Simulation summary

CaUO8Se2 [P-1, no. 2]
functional: r2SCAN
hull distance: 0.0 meV atom⁻¹
E_coh per atom: 5.11 eV/atom
density: 5.08 g/cm3
formation energy per atom including spin-orbit coupling: -2.174 eV/atom

Zn2Cu2Y [I4/mmm, no. 139]
functional: r2SCAN
imaginary part of the dielectric constant due to interband transitions at 0.5 eV: 90
imaginary part of the dielectric constant due to interband transitions at 0.75 eV: 41
imaginary part of the dielectric constant due to interband transitions at 1 eV: 35
imaginary part of the dielectric constant due to interband transitions at 1.25 eV: 22
imaginary part of the dielectric constant due to interband transitions at 1.5 eV: 11
imaginary part of the dielectric constant due to interband transitions at 2 eV: 6.8

RuNiLa2 [Amm2, no. 38]
functional: r2SCAN
unscreened intraband plasma energy: 2.48 eV
minimum unscreened plasma energy over polarizations: 1.77 eV
lowest volume plasmon energy E_p: 10.18 eV
localized surface plasmon resonance quality factor −ε_1/ε_2 at 633 nm: 0.15
total solar absorptance of an opaque surface: 38 %
visible light transmittance of a 10 nm film: 17 %

ZrScCa2O6 [P2_1/c, no. 14]
functional: r2SCAN
E_f: -3.30 eV/atom